La3Ag2Al7 [R-3m, No. 166], neutral La vacancy (20-fold site), 48-atom simulation cell, with respect to the elemental phases | HSE (remark: doubtful: it includes the strain energy of another functional's geometry) | formation energy: 3.60 eV
ZrAuIn [P63/mmc, No. 194], neutral Zr-on-Au antisite defect, 36-atom simulation cell, with respect to the elemental phases | PET-MAD-S 1.6 (machine-learned potential) | formation energy: 1.97 eV
Ca2TiO4 [Fddd, No. 70], neutral interstitial Xe atom, 28-atom simulation cell, with respect to the elemental phases | HSE (remark: doubtful: it includes the strain energy of another functional's geometry) | formation energy: 4.92 eV
W3MoGe2Si6 [Pm], neutral Si vacancy (next to 4 Ge, 1 Mo, 1 Si and 4 W), 24-atom cell, from the pure elements | PET-OMAD-S (machine-learned potential) | formation energy: 1.86 eV
La3GaO [C2/m], neutral La vacancy (15-fold site), 30-atom cell, from the pure elements | GGA-PBEsol | formation energy: 2.36 eV
InGa2AlAs4 [I-4, No. 82], neutral Al-on-In antisite defect, 32-atom simulation cell, with respect to the elemental phases | optB88-vdW (remark: doubtful: it includes the strain energy of another functional's geometry) | formation energy: -0.84 eV
α-cristobalite germania, neutral O self-interstitial, O-rich environment, 24 atoms per supercell | r²SCAN+D3(BJ) | formation energy: 1.85 eV
HfSnPtS6 [P3m1, No. 156], neutral Hf-on-Sn antisite defect, 36-atom simulation cell, with respect to the elemental phases | HSE06+D3(BJ) (remark: doubtful: it includes the strain energy of another functional's geometry) | formation energy: -3.20 eV
YAgW2O8 [C2/m, No. 12], neutral O vacancy (site 4 of 5), 24-atom simulation cell, with respect to the elemental phases | r²SCAN | formation energy: 5.62 eV
Cu2InAlO4 [Pmma, No. 51], neutral Al vacancy, 32-atom simulation cell, with respect to the elemental phases | HSE (remark: doubtful: it includes the strain energy of another functional's geometry) | formation energy: 10.88 eV
In3Al3As4Sb2 [Cm, No. 8], neutral interstitial O atom, 36-atom simulation cell, with respect to the elemental phases | MACE-MPA-0 (machine-learned potential) | formation energy: -1.86 eV
La6ZrO12 [R-3, No. 148], neutral Zr-on-La antisite defect, 38-atom simulation cell, with respect to the elemental phases | r²SCAN | formation energy: -2.41 eV
NpCo2 [Fd-3m, No. 227], neutral Co vacancy, Np-rich environment, 24 atoms per supercell | LDA (remark: doubtful: it includes the strain energy of another functional's geometry) | formation energy: 1.26 eV
Nb6Mo5Al [C2/m, No. 12], neutral Mo vacancy (site 2 of 3), 24-atom simulation cell, with respect to the elemental phases | HSE (remark: doubtful: it includes the strain energy of another functional's geometry) | formation energy: 3.27 eV
Ca5Pd4Au [P4/mmm, No. 123], neutral Ca vacancy (site 2 of 3), 40-atom simulation cell, with respect to the elemental phases | r²SCAN+SOC (remark: doubtful: it includes the strain energy of another functional's geometry) | formation energy: 2.70 eV
HfRh2Ga [P4/mmm, No. 123], neutral Hf-on-Rh antisite defect, 32-atom simulation cell, with respect to the elemental phases | GGA-PBEsol | formation energy: 1.97 eV